DFT results

Within r2SCAN, Ba12SrCa6 intermetallic [R-3] is found to have a formation energy of 0.02 eV per atom. the potassium chromium selenide KCr3Se3 [P6_3/m] was studied in r2SCAN, where its formation energy equals -0.85 eV per atom. Within r2SCAN, YPdIn5 [P4/mmm] is found to have a formation energy of -0.51 eV per atom. Within r2SCAN+U, the manganese indium titanium oxide MnIn2TiO6 [R3] is found to have a formation energy of -2.33 eV per atom.